bare Ru(0001) surface relative to amorphous HfO2 with 6.7 OH nm⁻², initial uptake of HfCl4 after the inhibitor butylamine (100 Pa; a full layer wherever it stays), P_prec = 10 Pa; transition-state theory on r²SCAN+rVV10 (no better than guessing on published processes) (remark: this method missed its lab check on sticking probabilities; first steps on ideal surfaces, not a film's selectivity; one patch of a glass that a learned potential made; this approach missed its lab check on selectivity; uptake on Ru(0001) may be too high); orders of magnitude by which uptake on Ru(0001) is faster than on HfO2 at 150 °C: 0.0